Computed values

Formula  Case  Functional  ⟨d⟩ of the stretching bonds [Å]  Bond-projected interatomic force constant in Cartesian coordinates [eV/Å²]
OH-terminated α-cristobalite SiO₂(101) with 4.9 single Si-OH groups per nm²  band of the symmetric Mo-Cl stretch of Cl bonded to Mo (one mode per cell) at the reacting site before the step O-MoCl4* + SiH4 → O-MoHCl3* + SiH3Cl (earlier: MoCl5 binds at O-H and loses Cl as HCl), in-plane cell area of 1.6 nm²  r²SCAN+rVV10  2.255  13.9